Simulation summary

Compound	Symmetry	Case	Functional	Remark	Result
rhombohedral BiAlO3	R3c	-	DFT (PBEsol)	-	energy of formation -2.2 eV per atom
ordered Sn<sub>0.4</sub>Si<sub>0.2</sub>Ge<sub>0.4</sub>	R3m, no. 160	-	r2SCAN meta-GGA	-	volume 27 Å³ per atom
B<sub>6</sub>Sb<sub>5</sub>P	P31m, no. 157	+4.5% shear strain between [11-20] and [0001]	DFT-LDA	-	calculated band gap 0.8 eV
KNa<sub>3</sub>SiCN<sub>4</sub>	Cm, no. 8	-	PET-OMat-S (machine-learned potential)	-	shear modulus (Hill average) 13.27 GPa; Young's modulus (Hill average) 34.96 GPa; highest zone-centre vibration of the computed cell 1956 cm⁻¹; Poisson's ratio (Hill average) 0.317; longitudinal speed of sound in a polycrystal 4.923 km/s; transverse speed of sound in a polycrystal 2.548 km/s
Ba2ZnGe	R3m	-	DFT (PBEsol)	-	elastic constant C44 3.08 GPa; Poisson's ratio (Hill average) 0.284
ordered AlP<sub>0.8</sub>Sb<sub>0.2</sub>	I-4, no. 82	-	r2SCAN meta-GGA	-	volume 22 Å³ per atom
Mg<sub>4</sub>Pd<sub>6</sub>SbAs	C2/m, no. 12	-	SevenNet-l3i5 (machine-learned potential)	-	elastic Debye temperature 187.5 K
Ba<sub>2</sub>AgPO<sub>6</sub>	I4/m, no. 87	-	DFT (PBEsol)	without LO-TO splitting	top optical phonon 753 cm⁻¹